Calculated properties

WC run on rhombohedral In3Al2N2P3 (R3m, rhombohedral), (0001) plane strained biaxially by -2% finished: calculated band gap = 0.00 eV